DFT results

the Bethe-Salpeter equation (on r2SCAN's bands) gives Ti5Hf6CoYCa3O28 in P1, #1 a BSE binding energy of the lowest singlet exciton of 1.825 eV, an energy difference ΔE between the first non-dark singlet state and the lowest singlet state of 1825 meV and a singlet–triplet energy gap ΔEST of 672.5 meV.
Boltzmann equation in PET-OMat, on a structure that the potential relaxed and DFT didn't predicts that Dy2Ba3Ag2O5Se2 in P4_2/mnm, #136 (temperature: 300) has a mean relative phonon linewidth at 300 K (BTE, machine-learning potential) of 14.80 %.
r²SCAN gives the (010) AlZnCd2Si2As5S surface in P1, #1 a surface energy γ of 0.61 J/m².
r2SCAN+U predicts that W2Sr2O7 in C2/c, #15 has a total magnetic moment per atom of 0.18 μB/atom.
r²SCAN predicts that the (110) face of Si2ON2 (disilicon dinitride oxide) in Pbcn, #60 has a surface energy γ of 2.01 J/m².
r²SCAN gives MoRbSbO6 in P4_1, #76 a modulus of rigidity (G) of 68 GPa and a Young's modulus E of 166 GPa.
Ziman's formula (on r2SCAN's electron-phonon coupling, with PBEsol's spin-orbit correction) predicts that Mg8GeSb in Pmmm, #47 (spin-orbit: if heavy) has a relative increase in electron-phonon resistivity with temperature at 300 K in r²SCAN (spin-orbit correction included, if any) of 0.364 % per K.
r²SCAN gives the (001) SnRh surface in Pnma, #62 a work function Φ of 4.26 eV.
Boltzmann transport at a constant relaxation time (r2SCAN's bands fitted to HSE06's, with spin-orbit coupling) gives Ga5KTe8 in P2, #3 (temperature: 600, bands: hse06, doping: 19) an n-type Seebeck coefficient S (10¹⁹ cm⁻³, 600 K, CRTA) of -259 uV/K, a transport effective mass at an electron density of 10¹⁹ cm⁻³ and 600 K of 0.30 mₑ, an n-type complexity factor Nv*K* at 600 K and n = 10¹⁹ cm⁻³ of 1.3, an n-type PF_max (600 K, τ = 10 fs) of 28.8 μW/(cm K²), a (S²σ)_max for electron doping along the highest-PF axis (CRTA, τ = 10 fs, T = 600 K) of 44.8 μW/(cm K²) and an n-type PF_best/PF_worst at 600 K and the optimal doping for the best axis of 187.9.
Meep, on r2SCAN with the gap of HSE06 predicts that InBaLiS3 in Cmcm, #63 has a wire-grid polarisation extinction ratio for 193 nm light of 30.2 dB and a wire-grid transmission for the passed polarisation at 193 nm of 27 %.
GGA-PBEsol gives Mn3Co3Ge2Te4 in P-6m2, #187 a modulus of rigidity (G) of 27 GPa and a Young's modulus E of 70 GPa.
Boltzmann equation in PET-MAD, on a structure that the potential relaxed and DFT didn't gives PdBe2S3 in P-4m2, #115 (temperature: 300) an orientationally averaged κph at T = 300 K from the BTE with MLIP force constants of 40.45 W/mK, a κL along the highest-κL direction (BTE, MLIP, 300 K) of 53.67 W/mK, a Boltzmann-transport lattice thermal conductivity κl along the poorest-conducting direction at 300 K from a machine-learned force field of 14.03 W/mK, a max/min LTC anisotropy at 300 K (MLIP-BTE) of 3.83, a mean phonon thermal conductivity κph at 300 K for isotopically pure material (Boltzmann transport, machine-learned force field) of 44.39 W/mK and a mean relative phonon linewidth at 300 K (BTE, machine-learning potential) of 0.33 %.
HSEsol gives Sn2PbAgPt2Th2Tm in P3m1, #156 a volume per atom of 25.1 A^3/atom.
r²SCAN gives the (0001) Zn9Cu6Mg2Ca2 surface in R-3m, #166 a surface energy γ of 1.09 J/m².
LDA gives TiAgAu3 in Cm a density of 15.49 g/cm^3, an energy relative to competing phases of 33 meV per atom and a density of states at the Fermi energy of 0.46 per eV per atom.
r²SCAN gives V4MnS8 in F-43m, #216 a density of 3.60 g/cm^3, an energy relative to competing phases of -11 meV per atom and a cohesive energy (E_coh) of 4.65 eV/atom.
r2SCAN+rVV10 gives GeTeO4 in P2_1/m, #11 a modulus of rigidity (G) of 27 GPa and a Young's modulus E of 65 GPa.
r2SCAN+rVV10 gives SnSb2 in P4/nmm an enthalpy of formation of 0.02 eV/atom.
GGA-PBEsol gives TaTiO4 in Pmc2_1, #26 an enthalpy of formation of -2.83 eV/atom.
r2SCAN+rVV10 predicts that In5ZnO8 in F-43m, #216 has a total magnetic moment per atom of 0.00 μB/atom.
GGA-PBEsol gives the (11-21) Hf2O surface in P-31m, #162 a work function Φ of 3.67 eV.
r2SCAN+U predicts that V2CrAlO8 in P-1, #2 has a bulk modulus K of 169 GPa.
r²SCAN gives GaAlSiO4 in Pna21 a bulk modulus K of 36 GPa.
G₀W₀@r2SCAN, with spin-orbit coupling where it matters, averaged at 300 K, over all directions predicts that Al2Ge4O9 in R3, #146 (start: r²SCAN, carriers: holes) has an average hole effective mass (G0W0) of 0.61 mₑ.